1. gas-phase dissociative electron attachment e⁻ + nPrCOOH → CH3CH2CHC(O)OH⁻ + H, parent molecule: butyric acid: CCSD(T)//ωB97X-D3(BJ) (remark: not checked against measurements) thermochemical threshold energy at 0 K 2.37 eV
2. amorphous Al2O3 with 7.2 OH per nm², reaction O-H* + Ru(EtCp)2 → O-Ru(EtCp)* + EtCpH (Ru(EtCp)2 = bis(ethylcyclopentadienyl)ruthenium) at a full inhibitor layer of acetic acid (bound by AcOH + OH* → C2H3O2* + H2O; 5.4 per nm²), 1.11 nm² cell, gas at 10 Pa: transition-state theory on r²SCAN+rVV10 (remark: not checked against measurements; crowded by its periodic images; from a constrained structure, not a true saddle; one patch of a glass that a learned potential made; the final products' energy is unknown; the reference layer relaxed to a lower form; the slab has a lower form; with estimated vibrations) log10 of the net rate per site in s⁻¹, ignoring competing reactions (150 °C) -67.9, log10 of the net rate per site in s⁻¹, ignoring competing reactions (250 °C) -55.4, log10 of the net rate per site in s⁻¹, ignoring competing reactions (350 °C) -46.9
3. amorphous 1:1:2 indium-gallium-zinc oxide, O atom (bonded to 2 Ga and 1 Zn; 3.35 Å from the defect) at an O vacancy holding one H (charge -1; as H on metal; the missing O was bonded to 1 In, 1 Ga and 2 Zn; nearest metals Zn at 1.9 Å, Zn at 1.9 Å, In at 2.5 Å, Ga at 2.9 Å and In at 3.4 Å): LAK on r²SCAN geometries (remark: such values missed their lab check; a learned potential made the glass; it may ionize in a larger cell; metals trap two of the electrons, and in HSE06 such forms are almost never as stable as charge +1; includes a lasting rearrangement of the glass) quadrupole coupling C_Q of ¹⁷O 5.25 MHz
4. amorphous HfO2 with 6.7 OH per nm², inhibitor layer of phenylphosphonic acid (bound by PhPO3H2 + OH* → PC6H5O3* + H* + H2O), 1.19 nm² cell, 0.8 molecules per nm²: r²SCAN+rVV10 (remark: one patch of a glass that a learned potential made; the first product reacted further) fraction of the surface covered by the molecules' van der Waals spheres 0.29, diameter of the widest opening 7.6 Å, mean height of the molecules' top atoms above the surface 4.4 Å
5. vacant O site in amorphous In–Ga–Zn oxide (In:Ga:Zn = 4:2:3), 168-atom sample no. 6: hybrid DFT (HSE06) (remark: a learned potential made the glass; not checked against measurements; corrected for the glass's own relaxation) long-range migration barrier from the deepest site (charge +2) 1.26 eV
6. InGaZnO4 in the amorphous phase, O atom (bonded to 1 In and 2 Ga; 3.09 Å from the defect) at an O vacancy holding one H (charge +1; as H on metal; the missing O was bonded to 3 In and 1 Ga; nearest metals In at 2.1 Å, In at 2.2 Å, Ga at 2.3 Å, In at 2.3 Å and Ga at 3.3 Å): DFT (r2SCAN) (remark: such values missed their lab check; a learned potential made the glass) quadrupole coupling C_Q of ¹⁷O 3.01 MHz, field-gradient asymmetry η 0.62
7. gas-phase dissociation GaEtCl → GaEt + Cl: B2GP-PLYP-D3(BJ)//ωB97X-D3(BJ) (remark: not checked against measurements) bond dissociation energy at 0 K 3.02 eV
8. reaction Al(CH3)3Cl* + TiCpCl2* → Ti(CH3)CpCl2* + Al(CH3)2Cl* on Al-terminated Al3Ti(110): RPBE//rev-vdW-DF2 (remark: only an estimate, as no saddle converged) activation barrier from the separately adsorbed reactants 1.13 eV
9. the gas-phase dissociative electron attachment e⁻ + RuOCl → RuO⁻ + Cl: PBE0-D3(BJ)//ωB97X-D3(BJ) (remark: not checked against measurements; a ground state's spin is unsure) thermochemical threshold energy at 0 K 2.43 eV
10. single Ru adatom on fcc Co(100): r²SCAN+rVV10 (remark: this method missed its lab check on metal adatoms) adsorption energy from the free atom (negative if bound) -4.990 eV
11. B3 AlP, Be_Al defect: hybrid DFT (HSE06) (remark: not checked against measurements) highest stable charge 0.00 e, lowest stable charge -1 e
12. the reaction N2O* → N2* + O* on Mo(110): harmonic transition-state theory on r²SCAN+rVV10//rev-vdW-DF2 (remark: the same calculation in rev-vdW-DF2 missed its lab check on barriers; it probably has a faster way to split; no saddle, as the path falls straight to the products; a reactant or product has no intact minimum) log10 of the backward rate constant in s⁻¹ (300 °C, per site at unit coverages) -17.2
13. cyclo[C(CH2CH3)(SiI)CHCHCHCH] adsorbed on Si-terminated NiSi2(111): optB88-vdW//rev-vdW-DF2 (remark: the same calculation in rev-vdW-DF2 missed its lab check) formation energy (against CH4(g), SiH4(g), HI(g) and H2(g)) 4.85 eV
14. short-circuited Mo(110)/Hf0.5Zr0.5O2(001)/Mo(110) capacitor with a polar Pca2_1 film, 8 cation planes thick, ordered alloy, bcc Mo strained to fit the film, abrupt single-domain model, polarization counted from cubic fluorite, with 1/2 O removed for each outermost cation at its top interface: PBEsol on r²SCAN+rVV10 geometries (remark: not checked against measurements) difference between the polarities in the two interfaces' mean electron barrier (polarized up minus down) -0.16 eV, energy difference between the polarities (polarized up minus down) 0.16 J/m²
15. the aqueous cleavage of the Si-Ge bond of Si(GeH3)(OH)2-GeH3 (a cluster model of SiGe) by water (helped by ethylenediamine), 3 further explicit waters, etchant at 1 mol/L, associative path: r²SCAN-D4/SMD//B3LYP-D4 (remark: this method missed its lab check) Gibbs energy of the reactant complex relative to the separated reactants (25 °C) -11.0 kJ/mol, Gibbs energy of the first transition state relative to the separated reactants (Si-O forms and H transfer, 25 °C) 28.0 kJ/mol, Gibbs energy of the first intermediate relative to the separated reactants (adduct, 25 °C) 17.5 kJ/mol, Gibbs energy of the second intermediate relative to the separated reactants (with the bond broken and a new group on the center, 25 °C) -30.4 kJ/mol, Gibbs energy of the third transition state relative to the separated reactants (H transfer, 25 °C) -22.8 kJ/mol, Gibbs energy of the product complex relative to the separated reactants (25 °C) -100.6 kJ/mol
16. bare C54-TiSi2(001), reaction Hf(NO3)4 → HfN3O10* + NO2* (in which further bonds part too), 1.57 nm² cell, gas at 10 Pa: transition-state theory on r²SCAN+rVV10 (remark: this method missed its lab check on sticking probabilities; a lower, reacted state exists; a structure isn't fully relaxed; an upper limit; includes a rearrangement of the surface; no saddle was found; other bonds change too; the slab has a lower form) log10 of the net rate per site in s⁻¹, ignoring competing reactions (150 °C) 4.1, log10 of the net rate per site in s⁻¹, ignoring competing reactions (250 °C) 4.0, log10 of the net rate per site in s⁻¹, ignoring competing reactions (350 °C) 4.0, log10 of the net rate per site in s⁻¹, ignoring competing reactions (450 °C) 4.0
17. gas-phase reaction GeMe3(OSiH3) → GeMe3 + OSiH3: a collision-limit estimate on ωB97M-V//PBE0-D3(BJ) (remark: not checked against measurements) log10 of an upper bound on the high-pressure rate constant in s⁻¹ (200 °C) -32.9, log10 of an upper bound on the high-pressure rate constant in s⁻¹ (300 °C) -23.9, log10 of an upper bound on the high-pressure rate constant in s⁻¹ (400 °C) -17.6
18. polar orthorhombic Hf0.5Zr0.5O2 (space group 29) with cation-site Sr at 6.25% and compensating O vacancies on 3.12% of the O sublattice, (001) film at 0% biaxial strain, one quasi-random Hf15Zr15Sr2O62 cell: r²SCAN+rVV10 (remark: not checked against measurements) lattice constant a 5.275 Å, lattice constant b 5.046 Å, lattice constant c 5.113 Å
19. encounter complex for gas-phase conversion of Al(CH3)2Cl and Al(C2H5)3 into Al(C2H5)(CH3)Cl and Al(C2H5)2(CH3) by ligand exchange, singlet: r²SCAN-D4//ωB97X-D3(BJ) (remark: not checked against measurements) enthalpy at 298 K relative to the separated reactants -108.3 kJ/mol
20. Al-terminated D513 Ni2Al3(10-10) with a flat, clean surface, primitive surface cell: LAK + Boltzmann transport (remark: the same calculation in r2SCAN missed its lab check on pure metals) diffuseness 1 - p of electron scattering (share of drift momentum lost, 0 if specular) 0.249, added resistivity times thickness per surface of a thick film (averaged over current directions) 8.02 μΩ cm nm, added resistivity times thickness per surface of a thick film (current along [1-210]) 2.86 μΩ cm nm, added resistivity times thickness per surface of a thick film (current along [0001]) 13.19 μΩ cm nm, diffuseness 1 - p of electron scattering (share of drift momentum lost, 0 if specular) (before relaxation) 0.189, added resistivity times thickness per surface of a thick film (if it were fully diffuse) 32.17 μΩ cm nm
21. Ti (space group P63/mmc), Zr on Ti's site at the I2 stacking fault on (0001): PBEsol on r²SCAN geometries (remark: not checked against measurements) segregation energy (on the site nearest the fault plane, negative if bound) -0.109 eV
22. gas-phase dissociative electron attachment e⁻ + Zr(NMe2)2(OH)2 → Zr(NMe2)2(OH)⁻ + OH: B2GP-PLYP-D3(BJ)//ωB97X-D3(BJ) (remark: not checked against measurements) thermochemical threshold energy at 0 K 5.21 eV
23. Pca2_1 HfO2:Zr (75% of cation sites) with the dopants placed in successive adjacent cation planes perpendicular to the polar phase's c axis, stress-free, Zr24Hf8O64 cell: r²SCAN+rVV10 density 7.148 g/cm³, effective polar phonon frequency 309 cm-1
24. beta-Si3N4 (space group P63/m), B on Si's site next to interstitial H, net spin 0 μB at charge 0 and 1 μB at charge -1, in a metastable form at charge -1: DFT (r2SCAN) (remark: it has rearranged away from the named sites; one charge is never the lowest (negative U)) mass-weighted displacement ΔQ between the charge states (0/-1) 1.87 amu^½ Å, largest displacement of an atom between the charge states (0/-1) 0.95 Å
25. gas-phase reaction IrCl(CO)2 + H2 → IrH(CO)2 + HCl: r²SCAN-D4//PBE0-D3(BJ) (remark: not checked against measurements; the saddle lies below the separated products; oxidative addition wasn't searched) activation enthalpy at 298 K (one step, from separated reactants) 48.1 kJ/mol
26. clean (111) surface of bixbyite In2O3, reaction In(OiPr)3* + 3 H* (on O) → In vacancy holding 3 H + In(OiPr)3(g) at a top In atom (originally bonded to 5 O), 1.78 nm² cell: RPBE//r²SCAN+rVV10 (remark: not checked against measurements; a state may be metastable) desorption energy of the etch product 1.20 eV
27. gas-phase reaction MoOBr4 + SiH4 → Mo(O)HBr3 + SiH3Br: CCSD(T)//PBE0-D3(BJ) (remark: not checked against measurements) reaction enthalpy at 298 K -36.4 kJ/mol
28. the reaction Ru(acac)2(CO)2* → Ru(acac)2(CO)* + CO* on Al-terminated RuAl(100) precovered with 1.9 acac per nm², 1.61 nm² cell, acac: acetylacetonate: harmonic transition-state theory on optB88-vdW//rev-vdW-DF2 (remark: the same calculation in rev-vdW-DF2 missed its lab check on clean surfaces' barriers; the barrier may be too high, as the path starts above the reactants' lowest state; the saddle has no imaginary mode on a rigid slab; may be too fast, as any rise to the separated fragments isn't counted) log10 of the forward rate constant in s⁻¹ (200 °C) -2.2, log10 of the forward rate constant in s⁻¹ (300 °C) 0.5, log10 of the forward rate constant in s⁻¹ (400 °C) 2.3
29. solute SiHF2-SiH3 in liquid H2O, before any attack on the bond shown by the dash: ωB97M-V/SMD//B3LYP-D4 Si-Si Wiberg bond order (bond to the leaving group) 0.95, intrinsic atomic orbital charge on the central Si 1.35 e, intrinsic atomic orbital charge on the leaving Si 0.35 e, HOMO energy -10.514 eV, LUMO energy (may be a diffuse state) 1.002 eV
30. Si(100)-(2×1) with one Cl on each dimer atom and adsorbed WCl6, coverage 0.85 per nm², intact: r²SCAN+rVV10 deformation energy of the surface 0.00 eV, deformation energy of the adsorbate 0.00 eV, interaction energy of the deformed adsorbate and surface -0.36 eV, nonlocal dispersion term of the adsorption energy -0.28 eV
31. unrelaxed (coherent) Si0.75Ge0.25(001)-(2×1) layer with the in-plane lattice of Si, −1.0% strain, H-terminated surface, reaction H* + H* → H2(g) (recombinative desorption) at the two atoms of one dimer (Ge-H and Ge-H), 2.36 nm² cell: transition-state theory on ωB97M-V//r²SCAN+rVV10 (remark: r2SCAN+rVV10 missed its lab check on barriers; one random arrangement of the alloy) log10 of the rate constant of crossing the barrier in s⁻¹ (400 °C) -5.0, log10 of the rate constant of crossing the barrier in s⁻¹ (600 °C) -0.7, log10 of the rate constant of crossing the barrier in s⁻¹ (800 °C) 2.0, log10 of the rate constant of crossing the barrier in s⁻¹ (1000 °C) 3.8
32. amorphous gallium zinc oxide with an atomic Ga:Zn ratio of 1:2, Ga atom (bonded to 4 O; 3.91 Å from the defect) at an O vacancy (charge +2; the missing O was bonded to 2 Ga and 2 Zn; nearest metals Ga at 2.1 Å, Zn at 2.4 Å, Zn at 2.8 Å, Ga at 3.0 Å and Zn at 3.4 Å): DFT (r2SCAN) (remark: not checked against measurements; a learned potential made the glass; includes a lasting rearrangement of the glass; without the cell's charged background, about 0.2 eV higher per unit of positive charge; with the core hole its sign may differ) initial-state Ga 1s binding-energy shift (relative to its element's mean in the defect-free film) 0.47 eV, initial-state Ga 1s binding-energy shift (relative to the same atom without the defect) 0.13 eV